DFT results

Experimentally, unstrained HgSe (F-43m) has a band gap of 0.0 eV (zero-gap material). Calculations on cinnabar-type HgSe in P3221 (+3.6% shear strain between [11-20] and [1-100]) with LDA (VWN) yield a theoretical band-gap energy of 0.72 eV.

As measured, CdO (rocksalt, Fm-3m) at ambient pressure has a band gap of 0.84 eV (300 K, indirect). With PBEsol, we obtain for B2 cadmium oxide (at a pressure of 3 GPa) a theoretical band-gap energy of 0.00 eV.